LiBiSb2 (P4/mmm, no. 123) (wavelength: 300, thickness: 10) was studied in GGA-PBEsol, where its least plasma energy over polarisations equals 6.99 eV, its width of the clear window above the lowest plasmon equals 0.00 eV, its reflectance at 300 nm equals 52 %, its plasmonic quality −ε1/ε2 at 300 nm equals 1.25, its lightness L* equals 97 and its redness a* equals 0.00.
Within r²SCAN, RbK2CuSi4 (Ama2, no. 40) is found to have a frequency of the strongest Raman line of 491 cm⁻¹, a scattering efficiency of the strongest Raman line above 50 cm⁻¹ of 2290.8 10⁻⁹ per cm and steradian, a scattering efficiency of all the Raman lines above 50 cm⁻¹, longitudinal ones aside of 6025.6 10⁻⁹ per cm and steradian, a share of the strongest Raman line in the area of all above 50 cm⁻¹, longitudinal ones aside of 38 % and a highest vibration at Γ, without the longitudinal shift of 491 cm⁻¹.